Sb₂Se₂Te (space group R-3m, no. 166), -2% [11-20] uniaxial strain / r2SCAN+D3(BJ) / softest optical mode frequency at q = 0 (negative if unstable) 44.25 1/cm
Au₂AgZn (space group P4/mmm, no. 123), pressure: 12 GPa / r²SCAN / softest optical mode frequency at q = 0 (negative if unstable) 73.93 1/cm
orthorhombic CsPbBr₃, +1.6% [001] uniaxial strain, lateral dimensions fixed / PBEsol / softest optical mode frequency at q = 0 (negative if unstable) 17.66 1/cm / mean electronic dielectric constant ε_∞ 4.026 / static refractive index n(0) averaged over directions 2.007
CaO, [110], [001] shear strain component = +3% / r²SCAN / softest optical mode frequency at q = 0 (negative if unstable) 289.4 1/cm
NaSbO₂ (space group C2/c, no. 15) / r²SCAN / softest optical mode frequency at q = 0 (negative if unstable) 56.94 1/cm / mean electronic dielectric constant ε_∞ 4.082 / static refractive index n(0) averaged over directions 2.020
cubic perovskite BaSiO₃ (space group Pm-3m, no. 221) / MACE-MPA-0 (machine-learned potential) / softest optical mode frequency at q = 0 (negative if unstable) -198.9 1/cm
CaC2 (space group P42/mnm) / rev-vdW-DF2 / softest optical mode frequency at q = 0 (negative if unstable) -88.95 1/cm
V₃Co₂Ir (space group C2/m, no. 12) / r²SCAN / softest optical mode frequency at q = 0 (negative if unstable) 100.1 1/cm
Ba₂MgCu (space group R3m, no. 160) / HISS / softest optical mode frequency at q = 0 (negative if unstable) 40.73 1/cm
LaPdZnGe₂ (space group I-4m2, no. 119), biaxially strained by -1% in the (110) plane / HSE06 / softest optical mode frequency at q = 0 (negative if unstable) 44.47 1/cm
La₂Y₂PSbBi₂ (space group P2/m, no. 10), biaxially strained by +2.4% in the (100) plane / r²SCAN / softest optical mode frequency at q = 0 (negative if unstable) 51.87 1/cm
In₃P₂As (space group I-4m2, no. 119) / LDA / softest optical mode frequency at q = 0 (negative if unstable) 54.78 1/cm
Nb₂Cu (space group I4/mcm, no. 140) / r²SCAN / softest optical mode frequency at q = 0 (negative if unstable) 94.23 1/cm
In₂SeCl₄ (space group I4/mmm, no. 139) / PET-OMat-S (machine-learned potential) / softest optical mode frequency at q = 0 (negative if unstable) -27.14 1/cm
TiRhCuPb (space group F-43m, no. 216) / LDA / softest optical mode frequency at q = 0 (negative if unstable) 102.3 1/cm
Mn2As (space group P4/nmm) / PBEsol / softest optical mode frequency at q = 0 (negative if unstable) 68.36 1/cm
ScSeCl (space group F-43m) / PBEsol / softest optical mode frequency at q = 0 (negative if unstable) 143.2 1/cm / energy at which optical absorption first reaches 10 per micrometre 2.141 eV / optical reflectance for 589 nm light 37.87 % / n(589 nm) 4.167 / extinction coefficient at 589 nm 0.360 / n(193 nm) 1.630
MgZn₂Sc₂O₆ (space group R3m, no. 160), in the unit cell of MgZn₂In₂O₆ / PBEsol / softest optical mode frequency at q = 0 (negative if unstable) 70.50 1/cm / mean electronic dielectric constant ε_∞ 4.282 / static refractive index n(0) averaged over directions 2.069 / birefringence (n_e − n_o) -0.046
In₂AlGaB₂P₆ (space group P1, no. 1) / r²SCAN / softest optical mode frequency at q = 0 (negative if unstable) 80.88 1/cm
hexagonal-diamond Ge, biaxially strained by +2.4% in the (11-20) plane / optB88-vdW / softest optical mode frequency at q = 0 (negative if unstable) 52.24 1/cm
MoAl (space group Fd-3m, no. 227) / r²SCAN / softest optical mode frequency at q = 0 (negative if unstable) 195.0 1/cm / electronic mean free path ℓ at 300 K 12.62 nm
In₆As₅Sb (space group Pmm2, no. 25) / PBEsol / softest optical mode frequency at q = 0 (negative if unstable) 35.21 1/cm / orientation-averaged phonon thermal conductivity at 300 K 11.57 W/(m·K) / average lattice thermal conductivity of the isotopically pure crystal at 300 K 11.59 W/(m·K)
TiPd₂ (space group I4/mmm, no. 139), -3% [001] uniaxial strain, lateral dimensions fixed / HSE06 / softest optical mode frequency at q = 0 (negative if unstable) 152.5 1/cm
CuPSe (space group Pnma) / PET-OMAD-S (machine-learned potential) / softest optical mode frequency at q = 0 (negative if unstable) 40.20 1/cm
HfTi₄Mn (space group C2/m, no. 12), biaxially strained by -1.2% in the (001) plane / MACE-MPA-0 (machine-learned potential) / softest optical mode frequency at q = 0 (negative if unstable) 99.56 1/cm
FeB-type HfSi (space group Pnma), +2.25% shear strain between [010] and [100] / r²SCAN / softest optical mode frequency at q = 0 (negative if unstable) 108.7 1/cm
Ga₂PN (space group P4/mmm, no. 123), biaxially strained by +1.2% in the (001) plane / HSE06 / softest optical mode frequency at q = 0 (negative if unstable) -278.8 1/cm
Au₂As (space group Fm-3m, no. 225) / r²SCAN / softest optical mode frequency at q = 0 (negative if unstable) 70.14 1/cm
Ag₄Au₂TaNbS₈ (space group P-4m2, no. 115), biaxially strained by -1% in the (001) plane / SevenNet-0+D3(BJ) (machine-learned potential) / softest optical mode frequency at q = 0 (negative if unstable) -34.39 1/cm
GeSi3 (space group P3m1), at 4 GPa / PBEsol / softest optical mode frequency at q = 0 (negative if unstable) 71.82 1/cm / lattice thermal conductivity perpendicular to the c axis at 300 K 69.38 W/(m·K) [observed: Si0.75Ge0.25 (alloy, amorphous): thermal conductivity = 0.76 W/(m K) (298 K, cross-plane, sputtered film)]
In₃PAs₂ (space group Imm2, no. 44) / GFN1-xTB (tight binding) / softest optical mode frequency at q = 0 (negative if unstable) 26.35 1/cm
Ca₄N₂ClI (space group P-6m2, no. 187), pressure: 8 GPa / HSE06 / softest optical mode frequency at q = 0 (negative if unstable) 80.52 1/cm